First-principles data

When orthorhombic molybdenum iron boride (#71) is calculated with DFT-r2SCAN, the B–B nearest-neighbor distance is 1.82 Å, the shortest Fe–B bond length is 2.11 Å and the shortest Mo–B bond length is 2.32 Å.

When orthorhombic ScCrIr2Sb2 (#31) is calculated with DFT-r2SCAN, the shortest Cr–Ir bond length is 2.55 Å, the shortest Ir–Sb bond length is 2.63 Å and the shortest Sc–Ir bond length is 2.71 Å.

When tetragonal Sr2Ta2O5N (#123) is calculated with DFT-r2SCAN, the shortest Ta–N bond length is 1.98 Å, the shortest Ta–O bond length is 2.01 Å, the shortest Sr–O bond length is 2.81 Å and the shortest Sr–N bond length is 2.84 Å.

We ran DFT-r2SCAN on Y2MgAu4In (P4/mmm) and found that its shortest Mg–Au bond length is 2.96 Å, its shortest Y–Au bond length is 2.96 Å and its shortest Au–In bond length is 3.04 Å.

We ran r2SCAN+U on cubic Fe2Sc2O7 (#227) and found that its shortest Fe–O bond length is 1.91 Å and its shortest Sc–O bond length is 2.10 Å.

When cubic Cs2KTlF6 (#225) is calculated with DFT-r2SCAN, the shortest Tl–F bond length is 2.17 Å, the shortest K–F bond length is 2.53 Å and the shortest Cs–F bond length is 3.33 Å.

When hexagonal Hf6NiSi2 (#189) is calculated with DFT-r2SCAN, the shortest Hf–Ni bond length is 2.56 Å and the shortest Hf–Si bond length is 2.83 Å.

When tetragonal Hf2V2Ru (#139) is calculated with DFT-r2SCAN, the V–V nearest-neighbor distance is 2.70 Å and the shortest Hf–Ru bond length is 2.79 Å.